Computed values

At the vdW-DF2 level, a (1 0 0)-oriented BeZn<sub>3</sub>S<sub>4</sub> surface [I-42m] (10.5 Å slab) shows an ionization potential of 6.71 eV.